DFT results

Within PBE0-D3(BJ), gaseous WO2HCl is found to have a coordination bond length W-O, central atom to ligand of 1.686 angstrom, a coordination bond length W-H, central atom to ligand of 1.709 angstrom, a coordination bond length W-Cl, central atom to ligand of 2.250 angstrom, an IAO charge on the central W of 1.61 e and a Bader charge of the central W atom of 2.58 e. the second saddle point along the reaction path for W–O bond rupture by NH3 in water-solvated WO2(OH)-OWO2OH (cluster model for WO3) (3 further explicit waters, etchant at 1 mol/L, a path on which the metal first binds the new group; at this point: W-O breaks) was studied in B3LYP-D4/C-PCM, where its r(W–O_leaving) equals 3.284 angstrom and its imaginary frequency magnitude equals 46 cm-1. Within ωB97X-D3(BJ), gaseous W(OH)4 (name: tetrahydroxotungsten) is found to have a central atom–ligand distance d(W–O) of 1.873 angstrom, an O-W-O bond angle (min.) of 91 deg and a largest ∠O–W–O of 152 deg. Within PBE0-D3(BJ), gaseous W(O)HBr3 is found to have a coordination bond length W-O, central atom to ligand of 1.667 angstrom, a coordination bond length W-H, central atom to ligand of 1.685 angstrom, a shortest W-Br distance, centre to ligand of 2.416 angstrom, a longest W-Br bond length, centre to ligand of 2.428 angstrom, an IAO charge on the central W of 1.31 e and a Bader charge of the central W atom of 2.32 e.